r²SCAN+D3(BJ) predicts that Tl<sub>3</sub>Ga<sub>3</sub>S<sub>3</sub>Te<sub>2</sub>Se [P31m] has a density ρ of 6.228 g/cm3, an average nearest-neighbour interatomic distance of 2.565 Å, a unit-cell parameter a of 6.811 Å, a cell length c of 8.314 Å and a Tl-site bond length averaged over the 4 nearest neighbours of 2.735 Å.
PBEsol predicts that La<sub>3</sub>SnN [Imm2] has a density ρ of 6.666 g/cm3, an average nearest-neighbour interatomic distance of 2.574 Å, a unit-cell parameter a of 4.514 Å, a cell length b of 5.045 Å, a cell length c of 12.02 Å and a N-site bond length averaged over the 5 nearest neighbours of 2.445 Å.
r2SCAN gives PdSiGe [Pmn2<sub>1</sub>] a density ρ of 6.858 g/cm3, an average nearest-neighbour interatomic distance of 2.434 Å, a unit-cell parameter a of 2.846 Å, a cell length b of 5.844 Å, a cell length c of 6.031 Å and a Pd-site bond length averaged over the 8 nearest neighbours of 2.592 Å.
PBEsol predicts that barium fluorosilicate [Fm-3m] has a density ρ of 3.000 g/cm3, an average nearest-neighbour interatomic distance of 1.811 Å and a unit-cell parameter a of 8.521 Å. Measurements on BaSiF6 (R-3m) find a density of 4.29 g/cm³ (294 K).